r2SCAN+rVV10 gives the (112) surface of MgGa$_2$GeN$_4$ in I$\bar{4}$2m, #121 (remark: may be polar) a surface formation energy of 2.82 J m⁻².